Simulation summary

crystal	space group	method	energy of mixing from La3SO3 and La3SeO3 in the R-3 structure [meV/atom]
rhombohedral La6SeSO6	#146	GGA-PBEsol	2.645